When the NiAl(110) [Pm-3m]/BaBiO3(10-1) [C2/m] interface is calculated with r2SCAN+rVV10 with HSE06 band edges (remark: this method failed a lab check: a barrier's change between two metals on one substrate), the n-SBH is -0.39 eV and the p-SBH is 0.98 eV.
When Ti(0001) on KBr(110) (rock salt structure) is calculated with r2SCAN+rVV10 with HSE06 band edges, the n-SBH is 0.93 eV.